compound	case	theory	remark	result
CH3F adsorbed on the amorphous Al2O3 surface carrying 7.2 OH per square nanometre	molecularly adsorbed at 0.90 per nm²	rev-vdW-DF2//r2SCAN+rVV10	not checked against measurements; one small patch, and a learned potential made the glass; the surface is metastable, as it has a lower form	ΔE_ads (negative means binding) -0.53 eV
tricarbonyl(2,3-dimethylbutadiene)ruthenium adsorbed on bare Co(0001)	coverage 0.68 per nm², intact	rev-vdW-DF2	the same calculation in r2SCAN+rVV10 missed its lab check	ΔE_ads (negative means binding) -2.62 eV
CO adsorbed on fluorinated β-Ga2O3(010), with 2.9 terminal F and 8.7 bridging F per nm²	coverage 0.73 per nm², intact	HSE06-D3//r2SCAN+rVV10	not checked against measurements; the surface is metastable, as it has a lower form	ΔE_ads (negative means binding) -0.75 eV
GeCl4-adsorbed hydroxylated m-ZrO2 (-111) surface, 4.5 bridging OH groups/nm²	molecularly adsorbed at 0.75 per nm²	HSE06-D3//r2SCAN+rVV10	not checked against measurements; a bond of the surface opens	ΔE_ads (negative means binding) -2.32 eV
W(CO)6 adsorbed on the fluorinated m-HfO2(-111) surface with a surface F density of 18.3 nm⁻²	molecularly adsorbed at 0.76 per nm²	rev-vdW-DF2//r2SCAN+rVV10	not checked against measurements; the surface is metastable, as it has a lower form; a bond of the surface opens	ΔE_ads (negative means binding) -0.45 eV
EtSH adsorbed on Si0.5Ge0.5(100)-(2×1), with one Cl on each dimer atom	molecularly adsorbed at 0.82 per nm²	RPBE-D3//r2SCAN+rVV10	not checked against measurements; one random arrangement of the alloy	ΔE_ads (negative means binding) -0.23 eV
HfCl4 adsorbed on β-Si3N4(0001) with 6.0 NH2 and 6.0 NH per nm²	coverage 0.67 per nm², intact	r2SCAN+rVV10	not checked against measurements	ΔE_ads (negative means binding) -1.35 eV
ZnEt2 adsorbed on Ge(100)-(2×1), with one H on each dimer atom	molecularly adsorbed at 0.78 per nm²	ωB97M-V//r2SCAN+rVV10	not checked against measurements; at best metastable, as a reacted form is lower in r2SCAN+rVV10	ΔE_ads (negative means binding) -0.61 eV
(2,4-dimethylpentadienyl)(ethylcyclopentadienyl)ruthenium adsorbed on α-cristobalite SiO2(101) with 2.4 OSiMe3 and 2.4 OH per nm²	molecularly adsorbed at 0.61 per nm²	ωB97M-V//r2SCAN+rVV10	not checked against measurements; distant slab atoms move, so it may depend on the cell's size; one of several forms of this termination	ΔE_ads (negative means binding) -0.69 eV
Cl adsorbed on Si(110):H, one H per top Si atom	adsorbate loading of 0.80 per nm²	rev-vdW-DF2//r2SCAN+rVV10	not checked against measurements; a bond of the surface opens	ΔE_ads (negative means binding) -1.76 eV; adsorption energy relative to ½ Cl2 -0.34 eV
NbCl5 adsorbed on hydroxylated anatase TiO2(001), with 4.7 terminal OH per nm²	coverage 0.78 per nm², intact	HSE06-D3//r2SCAN+rVV10	not checked against measurements; the real surface's reconstruction is left out	ΔE_ads (negative means binding) -1.60 eV
Hf(NMe2)4 adsorbed on bare wurtzite ZnO(10-10)	coverage 0.54 per nm², intact	r2SCAN+rVV10	not checked against measurements	ΔE_ads (negative means binding) -4.02 eV
NH2 on unpassivated InP(110)	molecularly adsorbed at 0.68 per nm²	RPBE-D3//r2SCAN+rVV10	the same calculation in r2SCAN+rVV10 missed its lab check	ΔE_ads (negative means binding) -1.66 eV
SiH4 adsorbed on Si-terminated tetragonal MoSi2(112) precovered with 12.1 O per nm²	1.24 nm² cell	optB88-vdW//rev-vdW-DF2	the same calculation in rev-vdW-DF2 missed its lab check on clean surfaces; the surface itself rearranges; the layer has a lower arrangement that the search missed; may include a further rebuilding of the surface	binding energy to the surface (negative if bound) -0.49 eV
Hhfac adsorbed on Rh(211)	Hhfac: hexafluoroacetylacetone (enol)	RPBE//rev-vdW-DF2	the same calculation in rev-vdW-DF2 missed its lab check	binding energy to the surface (negative if bound) -0.41 eV; formation energy with H2O(g), CH4(g), HF(g) and H2(g) as reference species 10.92 eV
atomic Cl adsorbed on TiN(111), with a full layer of NH in the places of the next N	coverage 1.08 per nm²	rev-vdW-DF2	not checked against measurements; an idealized termination	ΔE_ads (negative means binding) -2.90 eV; adsorption energy relative to ½ Cl2 -1.49 eV
HCHO on Mo(111)	-	optB88-vdW//rev-vdW-DF2	the same calculation in rev-vdW-DF2 missed its lab check	binding energy to the surface (negative if bound) -2.19 eV; formation energy relative to CH4(g), H2O(g) and H2(g) 0.07 eV
C2H5SH(ads) on clean Ti(0001)	molecularly adsorbed at 0.84 per nm²	vdW-DF2	the same calculation in r2SCAN+rVV10 missed its lab check; at best metastable, as a reacted form is lower in r2SCAN+rVV10	ΔE_ads (negative means binding) -1.11 eV
WCl5 adsorbate on 4H-SiC(0001) with a complete Si–OH termination layer	molecularly adsorbed at 1.02 per nm²	rev-vdW-DF2//r2SCAN+rVV10	not checked against measurements; an idealized termination	ΔE_ads (negative means binding) -0.37 eV
Co(iPr-amd)2 adsorbed on Co/Si-terminated CoSi(100)	iPr-amd: N,N'-diisopropylacetamidinate	r2SCAN+rVV10//rev-vdW-DF2	the same calculation in rev-vdW-DF2 missed its lab check; the energy of spin polarization is rev-vdW-DF2's; close to its periodic image, so may depend on the cell's size; may be bound too weakly, as this method favours another spin; the slab's lower magnetic state isn't used	binding energy to the surface (negative if bound) -3.99 eV
TaCl5 adsorbed on hydroxylated hexagonal La2O3(0001), with 10.0 OH per nm²	coverage 0.83 per nm², intact	RPBE-D3//r2SCAN+rVV10	not checked against measurements; one of several forms of this termination; the surface is metastable, as it has a lower form; a bond of the surface opens	ΔE_ads (negative means binding) -3.55 eV
TaCl5 adsorption on isolated single-layer h-BN without a substrate	molecularly adsorbed at 0.74 per nm²	rev-vdW-DF2//r2SCAN+rVV10	not checked against measurements	ΔE_ads (negative means binding) -0.42 eV
AlH(N(CH3)2)2 on the Al/Sc-terminated Al3Sc(111) surface	-	RPBE//rev-vdW-DF2	the same calculation in rev-vdW-DF2 missed its lab check	binding energy to the surface (negative if bound) -0.93 eV; E_form using solid Al and CH4, NH3 and H2 gases as references 3.63 eV
atomic N adsorbed on bare θ-TaN(0001), ending in Ta	adsorbate loading of 1.12 per nm²	r2SCAN+rVV10 in VASP	this method missed its lab check; the surface is metastable, as it has a lower form	ΔE_ads (negative means binding) -7.78 eV; adsorption energy relative to ½ N2 -3.00 eV
Ru(EtCp)2 adsorbed on Ru(0001) precovered with 5.0 O per nm²	surface cell area 1.59 nm²	optB88-vdW//rev-vdW-DF2	the same calculation in rev-vdW-DF2 missed its lab check on clean surfaces	binding energy to the surface (negative if bound) -1.48 eV; ΔΔE_ads vs. clean surface (positive = weaker binding) -0.03 eV
atomic F coadsorbed with 11.0 preadsorbed O atoms per nm² on Ir(211)	surface cell area 1.09 nm²	RPBE//rev-vdW-DF2	the same calculation in rev-vdW-DF2 missed its lab check on clean surfaces; the search may have missed a lower arrangement of the layer	binding energy to the surface (negative if bound) -2.75 eV; ΔΔE_ads vs. clean surface (positive = weaker binding) 1.04 eV
SiBr2 on Si-terminated Mo3Si(110)	-	rev-vdW-DF2	this method missed its lab check; some starts fell apart, so it may be short-lived	binding energy to the surface (negative if bound) -2.52 eV; formation energy relative to HBr(g), SiH4(g) and H2(g) -2.74 eV
tricarbonyl(2,3-dimethylbutadiene)ruthenium adsorbed on bare RuAl(110)	coverage 1.00 per nm², intact	rev-vdW-DF2	the same calculation in r2SCAN+rVV10 missed its lab check; at best metastable, as a reacted form is lower in r2SCAN+rVV10	ΔE_ads (negative means binding) -3.98 eV
ZrCl4 adsorbed on NH2/NH3-terminated GaN(0001), 3 NH2 and 1 NH3 per 4 top Ga atoms	molecularly adsorbed at 0.95 per nm²	rev-vdW-DF2//r2SCAN+rVV10	not checked against measurements; the slab has an unscreened polarization field	ΔE_ads (negative means binding) -1.33 eV
benzene adsorbed on bare Cu2O(111)	molecularly adsorbed at 0.81 per nm²	RPBE-D3//r2SCAN+rVV10	-	ΔE_ads (negative means binding) -1.18 eV